Calculations on triclinic ScTaO4 [P-1, No. 2] with DFT-PBEsol yield a VRH shear modulus G of 96.67 GPa, a VRH Young's modulus of 247.6 GPa, a Poisson's ratio (Voigt–Reuss–Hill average) of 0.280, an aggregate compressional wave velocity V_P of 6.535 km/s and an aggregate shear-wave velocity V_S of 3.611 km/s.
When Fe3Ge (Pm-3m) is measured, the saturation moment per atom is 1.65 μB (cubic L1_2 (ε1), 0 K). Calculations on L12 Fe3Ge with MS2 yield a net magnetization of 1.59 μB/atom.
With DFT-PBEsol, we obtain for rhombohedral ordered Sn0.25Ge0.75 [R3m, No. 160] (biaxial ε_∥ = -0.5%, (0001) plane) an out-of-plane strain normal to (0001) of 0.234 %.
With DFT (LDA), we obtain for YGe2InTe5 [P3m1] a formation energy from the elements of -0.49 eV per atom.
With PET-OMat-S (machine-learned potential), we obtain for diopside (CaMgSi2O6) [C2/c, No. 15] (+2% biaxial strain parallel to (001), zero out-of-plane strain) an energy difference ΔE with respect to the unstrained lattice of 6.151 meV per atom and an average of the two in-plane principal stresses (tension taken as positive) of 4.056 GPa.
With DFT (LDA), we obtain for cubic PdSiC [F-43m, No. 216] a cell volume per atom of 12.8 A^3/atom.
Measurements on unstrained C (diamond, Fd-3m) find a smallest direct gap of 7.3 eV (298 K). With DFT-PBEsol, we obtain for cubic diamond (C) (under +3.6% shear between [110] and [001]) a calculated smallest direct gap of 4.967 eV.
Calculations on cubic CsPbBr3 [Pm-3m, No. 221] (+0.8% [111] uniaxial strain) with DFT-PBE yield a calculated smallest direct gap of 1.787 eV.